Simulation summary

Compound & Symmetry & System & Functional & Remark & Total spin magnetic moment of the cell [μB] & Largest atomic spin magnetic moment [μB] \\
\hline
CaTlI3 & - & Hg-on-Tl substitution in a sheet, sublattice concentration 1/6 & LDA & - & 1 & 0.456 \\
β-WSnO4 & - & Ga-on-Sn substitution, sublattice concentration 1/4 & rSCAN & - & 1 & 0.445 \\
monoclinic Ca5MnSe6 & C2/m & neutral native Mn interstitial, simulation box of 36 atoms & r2SCAN & - & 18.07 & 4.580 \\
triclinic Ca4Al5NiO13 & P1 & near configuration & mTASK & - & 6 & 2.097 \\
HfSnPtS6 & - & Sb-on-Pt substitution in a sheet, sublattice concentration 1/4 & r2SCAN & doubtful & 0.500 & 0.076 \\
Li2TeI6 & - & Sb-on-Te substitution in a sheet, sublattice concentration 1/7 & TASK & - & 1 & 0.146 \\
rhombohedral Ba2LaTaO6 & R-3 & Cs-on-Ba substitution, Cs doping level: 25% & LDA & - & 0.996 & 0.105 \\
triclinic Ga4Al3AsSb6 & P1 & neutral As-on-Al antisite defect (site 1 of 3), simulation box of 42 atoms & HSE06 & doubtful & 0.500 & 0.047 \\
orthorhombic Cd4Zn3Te7 & Imm2 & neutral Zn vacancy (site 3 of 3), simulation box of 28 atoms & r2SCAN & doubtful & 0.292 & 0.064 \\
CaPb2O2Cl2 & - & In-on-Pb substitution in a sheet, sublattice concentration 1/10 & LDA & - & 1 & 0.674 \\
zinc-blende CdS & F-43m & Hf substituting for Cd, 1 in 16 & r2SCAN+D3(BJ) & doubtful: the moment doesn't fit the electron count, so bands are partly filled on this k-mesh & 1.037 & 0.404 \\
chalcopyrite-type CuPN2 & - & W-on-Cu substitution, sublattice concentration 1/8 & r2SCAN+D3(BJ) & doubtful & 0.121 & 0.024 \\